{"formula": "SnPt2S2Se4", "sg": "Cm", "case": "neutral Se vacancy (site 1 of 4), 36-atom cell", "xc": "rVV10", "remark": "doubtful: the average over energy may be far from the value at the Fermi level itself, and can even change the other way", "near-Fermi-level density of states (DOS, window half-width ≈ 0.4 eV) [states/eV per atom]": 0.308}
{"formula": "Pd4NiAl5", "sg": "P4/mmm, no. 123", "case": "substitutional Ge impurity at the Al site (Ge_Al) (site 1 of 3), 1 out of 20", "xc": "r²SCAN+rVV10", "remark": "doubtful: it includes the strain energy of another functional's geometry", "energy of substitution [eV]": 1.63}
{"formula": "Y2PbTe4", "sg": "C2/m", "xc": "HSE12+SOC", "calculated E_gap [eV]": 1.05}
{"formula": "KLaFe2O6", "sg": "P4/mmm, no. 123", "case": "substitutional Mn impurity at the Fe site (Mn_Fe), 1 out of 8", "xc": "r2SCAN", "cell parameter a [Å]": 3.843, "c lattice constant [Å]": 7.652, "average distance from the dopant site to its 6 nearest neighbors [Å]": 1.922, "relative change in mean atomic volume [%]": -0.091}
{"formula": "Pb3S2Se", "sg": "P21/m, no. 11", "case": "(010) slab, 8.4 Å thick layer", "xc": "MGGAC", "calculated minimum vertical band gap [eV]": 2.013}
{"formula": "Au2Ag7Ga2", "sg": "C2/m", "case": "(110) surface, 9.3 Å film", "xc": "r2SCAN", "workfunction [eV]": 4.45}
{"formula": "PuOs2Si2", "sg": "I4/mmm, no. 139", "case": "(100) slab, 4.1 Å thick layer", "xc": "PBEsol", "specific surface energy [J m-2]": 2.42}
{"formula": "zinc telluride (ZnTe)", "sg": "Pmmn, no. 59", "case": "substitutional In impurity at the Zn site (In_Zn) (site 1 of 2), 1 out of 12", "xc": "PBEsol+D3(BJ)", "remark": "doubtful: it includes the strain energy of another functional's geometry", "energy of substitution [eV]": 1.03}